According to HSE06 hybrid DFT, rhombohedral AuIrSe$_{2}$ [R$\bar{3}$m] has a computed E$_{g}$^dir of 2.14 eV, a computed E$_{g}$ (with SOC) of 1.45 eV and a computed SOC-corrected minimum direct gap of 2.07 eV.

According to r2SCAN meta-GGA, monoclinic La$_{3}$PtSn$_{3}$ [C2/m] has an avg. Bader charge (La) of 1.39 e, an avg. Bader charge (Pt) of -1.56 e and an avg. Bader charge (Sn) of -0.87 e.

According to r2SCAN shifted to the HSE06 gap, rhombohedral C$_{2}$GaNaO$_{6}$ [R$\bar{3}$] has an optical absorption edge at 1 μm⁻¹ (direct transitions only) of 6.77 eV, a computed absorption onset energy minus bandgap of 0.85 eV, an optical absorption edge at 10 μm⁻¹ (direct transitions only) of 6.95 eV, a 589 nm absorption coefficient due to k-conserving transitions of 0.00 per μm and a maximum theoretical PV efficiency for a 0.5-micrometer-thick absorber (direct absorption only) of 0.0 %.

According to r2SCAN shifted to the HSE06 gap, tetragonal Ga$_{2}$MgN$_{4}$Sn [I$\bar{4}$2m] has a RI at 589 nm (polarization ⊥ c) of 2.43 and a refractive index along the c axis at 589 nm of 2.44.

At the r2SCAN meta-GGA level, Y2Ni3AlGe4 [P-4m2] shows a formation enthalpy of -0.69 eV per atom.

At the r2SCAN meta-GGA level, orthorhombic BaNi$_{5}$Si$_{3}$ [Cmcm] shows a bare plasma frequency ω$_{pl}$ of 2.81 eV, a root-mean-square Fermi velocity of 3.05 ×10⁵ m/s, a ρλ of 20.4 ×10⁻¹⁶ Ω m², an ω$_{p}$,min of 2.47 eV, a ħω_p (max) of 3.33 eV and a ρλ product along the best axis of 14.8 ×10⁻¹⁶ Ω m².

At the r2SCAN+rVV10 level, monoclinic F$_{5}$Rh [C2/c] shows a stiffness coefficient c$_{11}$ of 42.2 GPa, a stiffness coefficient c$_{12}$ of 11.1 GPa, a stiffness coefficient c$_{13}$ of 20.0 GPa, a stiffness coefficient c$_{22}$ of 36.8 GPa, a stiffness coefficient c$_{23}$ of 10.1 GPa and a stiffness coefficient c$_{33}$ of 115 GPa.

According to r2SCAN meta-GGA, monoclinic Au$_{2}$Cu$_{3}$La$_{2}$ [C2/m] has an ε$_{2}$^inter(0.5 eV) of 77, an ε$_{2}$^inter(0.75 eV) of 60, an ε$_{2}$^inter(1 eV) of 44, an ε$_{2}$^inter(1.25 eV) of 31, an ε$_{2}$^inter(1.5 eV) of 21 and an ε$_{2}$^inter(2 eV) of 12.